Calculated properties

[B1WC] CsKAs2F8 in C2: calculated band gap Eg = 6.1 eV
[DFT-PBEsol] Hf2MnNi9 in P4/mmm, neutral Mn-on-Hf antisite, 48 atoms per supercell: average DOS within approximately ±0.4 eV of the Fermi level = 0.826 states/eV per atom, spin polarization near the Fermi level = 17.54 %, total magnetization of the cell = 21.33 μB, maximum local spin moment = 3.329 μB
[DFT (r2SCAN)] HfZr4MoN6 in P3m1, C substituting for N (site 4 of 6), 1 in 24: lattice constant a = 3.128 Å, c = 16.49 Å, average nearest-neighbor distance at the 6-coordinate dopant site = 2.265 Å, relative change in volume per atom = 0.311 %
[hybrid DFT (HSE06)] GaAl2As3 in Cmc2_1: calculated largest eigenvalue gap in the neighborhood of the Fermi level = 1.971 eV, calculated E_gap (HOMO-LUMO) = 1.971 eV
[mBEEF] RhGa4Al in I4/mcm: average DOS within approximately ±0.4 eV of the Fermi level = 0.345 states/eV per atom
[hybrid DFT (HSE06)] SrRh2As2 in P2_1/c, (001) facet, slab thickness = 12.6 Å: electron work function = 4.2 eV
[DFT-PBEsol] Ti2NiAu in P4mm: average DOS within approximately ±0.2 eV of the Fermi level = 0.765 states/eV per atom, avg. Fermi velocity vF = 2.767 10⁵ m/s, G_VRH = 65.55 GPa, VRH Young's modulus = 173.2 GPa, c11 = 208.8 GPa, c12 = 135.5 GPa
[DFT-PBEsol] Ba2MgAsSb in Cmc2_1, (100) facet, slab thickness = 9.5 Å: electron affinity (EA) = 2.8 eV